a mean-field microkinetic model on optB88-vdW//rev-vdW-DF2 (worse than guessing on published processes) gives thermal ALD of Rh on Rh(111) using sequential Rh(acac)(cod), CH3CH2I and H2 pulses (doses: 10 Pa for 2 s then 100 Pa for 10 s then 100 Pa for 10 s, with 5 s purges, acac: acetylacetonate, cod: 1,5-cyclooctadiene) (remark: this model missed its lab check; the model has no sink for the precursor's carbon, so any that stays limits growth; self-limited growth, with solid C favoured) a net Rh loading per cycle at T = 300 °C of 0.33 atoms/nm².